Calculated properties

[scalar-relativistic CCSD(T)] single gas-phase pair of neutral Zn and Sb atoms, state: lowest found, energy reference: free atoms (remark: not checked against measurements): interatomic potential energy U(r) at r = 0.8 Å = 443.9 eV, interatomic potential energy U(r) at r = 0.9 Å = 275.1 eV, interatomic potential energy U(r) at r = 1 Å = 169.0 eV, interatomic potential energy U(r) at r = 1.1 Å = 105.1 eV, interatomic potential energy U(r) at r = 1.2 Å = 66.70 eV, interatomic potential energy U(r) at r = 1.3 Å = 42.90 eV
[ωB97M-V//PBE0-D3(BJ)] gas-phase reaction SrCp2 + NH3 → SrCp(NH2) + CpH (remark: not checked against measurements): ΔH_298K for the reaction = 156.4 kJ/mol, reaction Gibbs energy, ΔrG, at T = 298 K and p = 1 bar = 147 kJ/mol, reaction Gibbs energy, ΔrG, at T = 500 K and p = 1 bar = 140 kJ/mol, reaction Gibbs energy, ΔrG, at T = 700 K and p = 1 bar = 133 kJ/mol
[RPBE] C2H4 adsorbed on bare NiAl(110), coverage 1.08 per nm², intact: shortest bond length between an C atom of the adsorbate and an Ni atom of the surface = 2.14 Å
[HSE06] In-doped wurtzite Ga0.75Sc0.25N with In on 8.33% of cation sites, stress-free, Ga32Sc12In4N48 SQS supercell, one configuration (remark: not checked against measurements): electromechanical coupling coefficient k_t² = 6.9 %
[TASK] V_S defect in the vicinity of the interface between hBN and the MoS2 monolayer, 1.5 Å from interface 2 on the monolayer MoS2 side, 3-fold Mo-coordinated site (remark: one site in one model; includes a wider rearrangement of the stack; not converged with the cell's size; a broken-symmetry spin state; the same calculation in HSE06 missed its lab check): effective electron correlation energy, U_eff, of the defect in charge state 0 = 1.49 eV, effective electron correlation energy, U_eff, of the defect in charge state -1 = 0.74 eV
[ωB97X-D3(BJ)] the reactant complex of the gas-phase insertion AlH(CH3)2 + SiCl2 → AlH(SiCl2CH3)(CH3), singlet: entropy difference ΔS vs. free reactants (298 K, 1 bar) = -168.7 J/(mol K), length of the additional Al-Cl bond between the two reactants = 2.27 Å, Al-Cl MBO (additional reactant–reactant bond) = 0.65, length of the additional H-Si bond between the two reactants = 1.65 Å, H-Si MBO (additional reactant–reactant bond) = 0.58, sum of Hirshfeld atomic charges Σq over the fragment from reactant 1 = 0.04 e
[r2SCAN] Ga2O3 (C2/m), β-Ga₂O₃-type cell with a longest and b shortest, β = 104°, compressive strain applied along [010], otherwise stress-free: elastic modulus E in the small-strain limit = 279 GPa
[r2SCAN+rVV10] Si(100) 2×1 with both atoms of every dimer bearing one F, etch step (*Si)2(*SiF)Si• + BCl3(g) → (*Si)2(*SiF)SiCl + BCl2(g) (the dangling bond taking Cl from BCl3), lateral cell area of 1.18 nm² (remark: not checked against measurements): E_rxn, isolated reactants to isolated products = 0.89 eV
[a mean-field microkinetic model on rev-vdW-DF2 (worse than guessing on published processes)] thermal ALD of TiAl on Al-terminated γ-TiAl(110) from Ti(CH3CH(CH3)O)4, then Al(CH3CH(CH2)CH3)3, doses: 10 Pa for 2 s then 100 Pa for 10 s, with 5 s purges (remark: this model missed its lab check; the model has no sink for the precursor's carbon, so any that stays limits growth; saturation is unsure, as dense layers rebuild the surface; no growth of TiAl, with solid TiC favoured; that may be false, as this functional puts deposition too far uphill; not yet steady): net growth per cycle (GPC) of Al at 100 °C = 0.00 atoms/nm², net growth per cycle (GPC) of Ti at 100 °C = 0.00 atoms/nm²
[r2SCAN+rVV10 with PBEsol's Born charges and ε∞] TiO2 in the rutile structure, (001) film at 50% of the full misfit strain on WO2, space group I-4, ideal rutile axes with a ≤ b, single domain, T = 0 K, constant strain (remark: this method missed its lab check; undoped rutile TiO2 comes out much too soft): average static dielectric constant = 128, out-of-plane static dielectric constant = 179, εs along a = 102, static permittivity in the b direction = 102, static εr along c = 179
[r2SCAN] low-density amorphous structure of InGaZnO4 at 5.53 grams per cubic centimetre, O atom (bonded to 1 In, 1 Ga and 2 Zn; 2.47 Å from the defect) at an O vacancy holding two H (charge 0; as two H on metals; the missing O was bonded to 4 In; nearest metals In at 2.1 Å, In at 2.3 Å, In at 2.3 Å, In at 2.5 Å and Zn at 3.5 Å) (remark: such values missed their lab check; a learned potential made the glass; the structure isn't a minimum in HSE06): oxygen-17 quadrupolar coupling C_Q = 3.31 MHz, electric-field-gradient (EFG) asymmetry η = 0.64
[r2SCAN+rVV10] densified glassy SiO2, reaction Si-O + H2O → Si-OH + H-O of one molecule with one Si-O bond, attack at the Si of one SiO4 unit, 1.64 Å bond picked for low final-state energy, leaving O shared by 2 Si with a bridging angle of 123° (remark: this method missed its lab check on reaction energies; the glass is a bond-switching model): reaction free energy ΔG (T = 25 °C, p = 1 bar for each gas) = -0.35 eV, reaction free energy ΔG (T = 400 °C, p = 1 bar for each gas) = 0.25 eV, reaction free energy ΔG (T = 900 °C, p = 1 bar for each gas) = 1.01 eV
[transition-state theory on CCSD(T)//PBE0-D3(BJ)] gas-phase reaction PH2(tBu) + HF → PH(tBu)F + H2 (remark: not checked against measurements; the barrier from the reactants' complex may be much higher): log10 of the effective first-order rate constant in s⁻¹ for 100 Pa of coreactant at 200 °C = -24.8, log10 of the effective first-order rate constant in s⁻¹ for 100 Pa of coreactant at 300 °C = -20.0, log10 of the effective first-order rate constant in s⁻¹ for 100 Pa of coreactant at 400 °C = -16.5
[r2SCAN+rVV10] gaseous trifluoroiodomethane (CF3I), I atom (bonded to C), single molecule in vacuum: bond length d(I-C) = 2.16 Å
[HSE06 on r2SCAN+rVV10 geometries] Gd-doped layered hexagonal AlN (8.33% of cation sites, layers held flat), in-plane lattice fixed to that of wurtzite (0001) at 0% biaxial strain, one Al44Gd4N48 special quasirandom structure (remark: this method missed its lab check; 4f levels left out): computed energy band gap (counting any defect levels) = 3.60 eV
[r2SCAN+rVV10 with spin–orbit coupling] single O atom adsorbed on a free-standing 2H-WSe2 monolayer at +4% biaxial strain (remark: depends on the cell's size; the same atoms are lower as another defect; such values missed their lab check): (−1/0) CTL above the VBM = 1.19 eV, (−1/0) CTL below the CBM = -0.23 eV, position of the 0/-1 defect transition level relative to E_vac = -4.07 eV